MACE-MPA-0 (machine-learned potential) predicts that a neutral Nb vacancy defect (VNb) in NbYO4 (P2/c) (24-atom supercell, referenced to the pure elements) has an E_f of 16.2 eV.
DFT (PBEsol) predicts that a neutral K vacancy defect (VK) (site 2 of 2) in PtK4GeF12 (P-3m1) (36-atom supercell, referenced to the pure elements) has an E_f of 5.5 eV.